DFT results

r²SCAN on HSE06 geometries gives a Pd dopant on a Ti site (PdTi) in rutile titanium dioxide in P42/mnm (charge +2, spin 1, about Cs symmetry, nucleus: Ti with 6 O at 1.82 to 2.18 Å, 2.18 Å from the atom with the most spin, mean of 2 alike) (remark: hardly checked against measurements for such a metal; a lower, rearranged state exists; in a test radical the isotropic part was over 25% off the all-electron value) an isotropic hyperfine parameter a for ⁴⁷Ti of 1.48 MHz and an axial component of the ⁴⁷Ti hyperfine tensor, (A∥ − a_iso)/2 of -0.06 MHz.
DD-PBE0 on HSE06 geometries gives the Ti–Zr complex (TiAl–ZrAl) in wurtzite aluminum nitride (charge 0, spin 1, about Cs symmetry, nucleus: Ti with 4 N at 1.99 to 2.10 Å, part of the defect and with the most spin) (remark: transition-metal guests' couplings missed their lab check; the ground state is unsure; much of the isotropic part may be the PAW potential's error; the orbital term is left out, and may be large) an isotropic hyperfine parameter a for ⁴⁷Ti of 16.6 MHz.
r²SCAN on HSE06 geometries predicts that a Pd dopant on a Ti site (PdTi) in tetragonal strontium titanate in I4/mcm (charge -2, spin 1, about Ci symmetry, nucleus: Ti with 6 O at 1.80 to 2.02 Å, 3.89 Å from the atom with the most spin, mean of 2 alike) (remark: hardly checked against measurements for such a metal; much of the isotropic part may be the PAW potential's error; some of the distortion may be the host's own; the orbital term is left out, and may be large; in a test radical the isotropic part was over 25% off the all-electron value) has an isotropic hyperfine parameter a for ⁴⁷Ti of -4.15 MHz.
PBEsol on HSE06 geometries gives the Si–Ti complex (SiZr–TiZr) in baddeleyite (zirconia) (charge +1, spin 1/2, about C1 symmetry, nucleus: Ti with 6 O at 1.81 to 2.29 Å, part of the defect, 4.85 Å from the atom with the most spin) (remark: transition-metal guests' couplings missed their lab check; a lower, rearranged state exists) an isotropic hyperfine parameter a for ⁴⁷Ti of 0.07 MHz and an axial component of the ⁴⁷Ti hyperfine tensor, (A∥ − a_iso)/2 of -0.08 MHz.
DD-PBE0 on HSE06 geometries predicts that the Ga–Ti complex (GaMg–TiMg) in magnesium oxide (MgO) in Fm-3m (charge 0, spin 1/2, about C2v symmetry, nucleus: Ti with 6 O at 2.05 to 2.34 Å, part of the defect and with the most spin) (remark: transition-metal guests' couplings missed their lab check; this charge is never the stable one; much of the isotropic part may be the PAW potential's error; the orbital term is left out, and may be large) has an isotropic hyperfine parameter a for ⁴⁷Ti of 36.7 MHz.